DFT results

CdHfN2 (P3m1, No. 156) by LDA => wavenumber of the lowest-lying optical phonon at the Brillouin zone centre (negative if imaginary) 63.48 cm^-1
Ca3CuN2O (P4/mmm) by HSE12s => wavenumber of the lowest-lying optical phonon at the Brillouin zone centre (negative if imaginary) 137.0 cm^-1
GaB5N4P2 (P-6m2, No. 187) by GFN1-xTB (tight binding) => wavenumber of the lowest-lying optical phonon at the Brillouin zone centre (negative if imaginary) -462.1 cm^-1
Ta4V5 (P-3m1, No. 164) by HSE06 (remark: doubtful: it relaxed to a cell whose proportions differ from the given one's by over 8%) => wavenumber of the lowest-lying optical phonon at the Brillouin zone centre (negative if imaginary) 53.61 cm^-1
BiNiO3 (Imma, No. 74) by SevenNet-l3i5 (machine-learned potential) (remark: doubtful: it relaxed to a cell whose proportions differ from the given one's by over 8%) => wavenumber of the lowest-lying optical phonon at the Brillouin zone centre (negative if imaginary) -129.3 cm^-1
Ag6Pd (R-3, No. 148) by HSE06 => wavenumber of the lowest-lying optical phonon at the Brillouin zone centre (negative if imaginary) 87.28 cm^-1
NbRuGe (P-6m2, No. 187) by HSE06 => wavenumber of the lowest-lying optical phonon at the Brillouin zone centre (negative if imaginary) 123.5 cm^-1
SnCd2HgS4 (I-42m, No. 121) by PBEsol => wavenumber of the lowest-lying optical phonon at the Brillouin zone centre (negative if imaginary) 38.82 cm^-1
ZrTaGaC (P-3m1) by PET-MAD-S 1.6 (machine-learned potential) => wavenumber of the lowest-lying optical phonon at the Brillouin zone centre (negative if imaginary) 70.97 cm^-1
Mn2Fe2PtNi3 (I4mm, No. 107) by r2SCAN (remark: doubtful: it relaxed to a cell whose proportions differ from the given one's by over 8%) => wavenumber of the lowest-lying optical phonon at the Brillouin zone centre (negative if imaginary) 113.8 cm^-1
CdAuF5 (P-1) by SevenNet-0 (machine-learned potential) => wavenumber of the lowest-lying optical phonon at the Brillouin zone centre (negative if imaginary) 53.59 cm^-1
Mo4Cr3WMn4Mg4 (P-43m) by SevenNet-l3i5 (machine-learned potential) => wavenumber of the lowest-lying optical phonon at the Brillouin zone centre (negative if imaginary) -152.7 cm^-1
CrMn2Cu (Fm-3m) by PBEsol (remark: doubtful) => wavenumber of the lowest-lying optical phonon at the Brillouin zone centre (negative if imaginary) 207.0 cm^-1
Sr2Zn2GeSn (P-6m2) by PET-OMat-S (machine-learned potential) => wavenumber of the lowest-lying optical phonon at the Brillouin zone centre (negative if imaginary) 38.79 cm^-1
Ga2Al4N5As (P3m1, No. 156) by PET-OMat-S (machine-learned potential) => wavenumber of the lowest-lying optical phonon at the Brillouin zone centre (negative if imaginary) 59.85 cm^-1
cubic perovskite CaNbO3 by HSE06 => wavenumber of the lowest-lying optical phonon at the Brillouin zone centre (negative if imaginary) -82.43 cm^-1
Cs2KSnOF5 (I4mm, No. 107) by SevenNet-l3i5+D3(BJ) (machine-learned potential) => wavenumber of the lowest-lying optical phonon at the Brillouin zone centre (negative if imaginary) 26.15 cm^-1
Sn3Ge4SeTe6 (C2/m) by PET-OMat-S (machine-learned potential) => wavenumber of the lowest-lying optical phonon at the Brillouin zone centre (negative if imaginary) -86.55 cm^-1
FePdMn2N (P4/mmm, No. 123) by MACE-MPA-0 (machine-learned potential) => wavenumber of the lowest-lying optical phonon at the Brillouin zone centre (negative if imaginary) 135.4 cm^-1
Sc2Co3Al (P63/mmc, No. 194) by PBEsol => wavenumber of the lowest-lying optical phonon at the Brillouin zone centre (negative if imaginary) 102.0 cm^-1
NbS2, 2D sheet by PBEsol => wavenumber of the lowest-lying optical phonon at the Brillouin zone centre (negative if imaginary) 228.7 cm^-1
LaCsSeTe (R3m) by PBEsol => wavenumber of the lowest-lying optical phonon at the Brillouin zone centre (negative if imaginary) 52.15 cm^-1, direction-averaged optical dielectric constant 5.987, polarization-averaged long-wavelength refractive index 2.447, optical anisotropy Δn (ne − no) -0.302
MnCo2Pt9 (P4/mmm, No. 123) by r2SCAN => wavenumber of the lowest-lying optical phonon at the Brillouin zone centre (negative if imaginary) 61.81 cm^-1
InAl4P4Sb (Imm2, No. 44) by GFN1-xTB (tight binding) => wavenumber of the lowest-lying optical phonon at the Brillouin zone centre (negative if imaginary) -49.85 cm^-1